Calculated properties

| crystal | space group | method | density of states within about 0.2 eV of the Fermi energy [states/eV per atom] | Fermi velocity averaged over the Fermi surface [10⁵ m/s] | spin polarisation near the Fermi level [%] | maximum site-projected spin moment [μB] |
|---|---|---|---|---|---|---|
| ErNbMo2 | #10 | r²SCAN | 0.885 | 4.380 | -2.31 | 2.958 |